First-principles data

formula  space group  case  expt.  method  result
ordered AlTe0.25Se0.25S0.5  -  two-dimensional (2D) nanosheet  -  r2SCAN  direction-averaged hole mass mh (harmonic mean) 0.256 m_e
NiRhCo2  R-3m  -  -  MACE-MPA-0 (machine-learned potential)  lowest q = 0 optical phonon frequency ν_opt (minus sign if imaginary) 91.06 1/cm
EuZnTe2  #166  -  -  PBE  volume per atom 29.8 Å³ per atom
Mn3Co3Ni2  #99  -  -  rSCAN  mean density of states in a window of roughly ±0.2 eV centred on EF 0.571 states/eV per atom; spin polarization near the Fermi level -53.36 %; highest spin moment of any atom 3.428 μB
Sn2PtS4Se2  #156  at 3 gigapascals  -  PBE+D3(BJ)  volume per atom 20.2 Å³ per atom
beta-Si3N4  P63/m  -0.8% biaxial strain in the (0001) plane  unstrained Si3N4 (c (cubic), Fd-3m): band gap 4.8 eV  PBEsol  calculated Eg^dir 4.309 eV
CsPbBr3  Amm2  -  -  PBE  E_f -1.42 eV per atom
TaGeSi  #107  lattice fixed to that of WGeSi  unstrained TaGeSi (phase not stated): band gap 0 eV (metallic, no gap)  RPBE  calculated electronic band gap 0.00 eV